DFT results

With r²SCAN, we obtain for YCuSb (No. 187) (elements: metals) (remark: another defect is cheaper) a lowest antisite pair formation energy of 1.99 eV. Calculations on ThCr2Si2-type SrCo2Si2 (I4/mmm) (elements: metals) with r²SCAN yield a lowest antisite pair formation energy of 2.92 eV. With r2SCAN+rVV10, we obtain for CsTh2As3 (P63/mmc) a lowest antisite pair formation energy of 4.23 eV. With r2SCAN+rVV10, we obtain for CsSc3Te5 (No. 12) (elements: metals) a lowest antisite pair formation energy of 3.61 eV. Calculations on Sr2MgPt2 (No. 71) with r²SCAN yield a lowest antisite pair formation energy of 1.31 eV. Calculations on Th3Ni3Sb4 (I-43d) (elements: metals) with r²SCAN yield a lowest antisite pair formation energy of 6.20 eV. With r2SCAN+rVV10, we obtain for Rb3Sc3Te2Se4 (No. 164) (elements: metals) a lowest antisite pair formation energy of 3.45 eV. With r²SCAN, we obtain for AuGaO2 (No. 194) a lowest antisite pair formation energy of 5.17 eV. Calculations on ThAl4C4 (No. 164) with r²SCAN yield a lowest antisite pair formation energy of 2.24 eV. Calculations on TiGe (No. 63) (elements: metals) with r²SCAN yield a lowest antisite pair formation energy of 4.39 eV. Calculations on K2CuGaAs2 (No. 84) (elements: metals) with r2SCAN+rVV10 (remark: another defect is cheaper) yield a lowest antisite pair formation energy of 1.74 eV. Calculations on Sc6UO12 (R-3) (elements: metals) with r²SCAN yield a lowest antisite pair formation energy of 1.29 eV.